Computed values

At the GGA-PBEsol level, a neutral Ti vacancy (6-fold site) in Ti4SnN2O [P-6m2] (32-atom cell) shows a D(E) averaged from about 0.4 eV below to about 0.4 eV above EF of 0.518 states/eV per atom. According to BEEF-vdW, a neutral Ni-on-Zn antisite in La-Ni-Zn compound LaNi4Zn2 [I4/mmm] (28 atoms per supercell, pure elements as reference) (remark: doubtful: it includes the strain energy of another functional's geometry) has an energy of formation of 0.23 eV. At the GGA-PBEsol level, the Pd-Ag compound Pd2Ag7 [P-62m] shows a cell volume per atom of 16.3 Å³ per atom. At the HSE level, the (100) surface of Ca2Cu2Ga [Immm] (6.3 Å film) (remark: doubtful) shows a D(E) averaged from about 0.2 eV below to about 0.2 eV above EF of 0.426 states/eV per atom.